Simulation summary

Calculations on monoclinic Sc$_{3}$AlGa$_{2}$N$_{6}$ (C2/m) with GGA-PBE (remark: doubtful: it includes the strain energy of another functional's geometry) yield a ΔH$_{mix}$ relative to ScAlN$_{2}$ (P4/mmm) and ScGaN$_{2}$ (P4/mmm) of -2.170 meV/atom.